Computed values

Within r2SCAN, a Ge dangling bond (Ge_3≡Ge•) with added F near the GeO2/Ge(001) interface (1.5 Å into the Ge from interface 2) (remark: one site in one model; the site was built around H, so may be tight; a lower structure may be missing; not checked against measurements) is found to have a binding energy ΔEb at EF − EV(Ge) = 0 (reference: F interstitial 7.5 Å into the Ge, positive for a bound state) of 1.83 eV, a BE vs. interstitial F at depth 7.5 Å in Ge (EF at Ge midgap, positive = bound) of 1.57 eV and a F binding energy referenced to an interstitial site 7.5 Å inside the Ge (Fermi energy at the CBM of Ge, positive if favorable) of 1.30 eV.